| crystal | space group | case | theory | remark | result |
|---|---|---|---|---|---|
| rhombohedral CHfSZr | R3m | neutral zirconium vacancy, 28-atom simulation cell, with respect to the elemental phases | SevenNet-l3i5 (machine-learned potential) | - | formation energy 3.8 eV |
| hexagonal SiZr2 (10-10) | P-62m | film thickness 6.3 Å | r2SCAN+SOC | doubtful: it includes the strain energy of another functional's geometry | surface energy 2.1 J/m² |
| Li2BaSiSSe3 | Cm | - | evGW0@PBEsol | - | calculated widest gap near the Fermi level 3.427 eV; calculated gap between filled and empty levels 3.427 eV |
| monoclinic Mn2O8Sn3 (100) | C2/m | film thickness 10.0 Å | WC | - | electron affinity 4.1 eV |
| orthorhombic AlTa3 (001) | Cmcm | film thickness 4.7 Å | optB88-vdW | - | work function 5.0 eV |
| rhombohedral Al8HfSc3 | R3m | - | GGA-PBEsol | - | density of states within about 0.4 eV of the Fermi level 0.505 states/eV per atom |
| VMnGa | I4mm | - | r²SCAN | - | volume 12 Å³ per atom |
| monoclinic CdHg4Se2Te4Zn | C2 | - | PET-OMAD-S (machine-learned potential) | doubtful: it relaxed to a cell whose proportions differ from the given one's by over 8% | volume 28 Å³ per atom |
| rhombohedral CsLaTe2 (11-20) | R3m | film thickness 11.7 Å | HISS | - | electron affinity 2.3 eV |
| orthorhombic Ge2Se3Sn6Te5 | Immm | - | GGA-PBEsol | - | volume 28 Å³ per atom |
| triclinic Cu4Pt7 | P-1 | - | GGA-PBEsol | without LO-TO splitting | highest zone-center phonon frequency 212 cm⁻¹ |
| InAl6Sb7 | R3m | neutral Sb vacancy (site 1 of 7), 42-atom cell | HSE06 | - | calculated gap between filled and empty levels 0.000 eV |